Calculated properties

| Formula | Space group | System | Method | Remark | Largest lasting moment of a d shell in the paramagnet [μB] | Largest instantaneous moment of a d shell [μB] |
|---|---|---|---|---|---|---|
| Ni₂RhHf | P4/mmm | Cu substituting for Rh, on 1 of 8 sublattice sites | PBEsol+DMFT | doubtful: differences from other cells or methods may come from unequal k-meshes, smearings or other settings | 0.123 | 1.022 |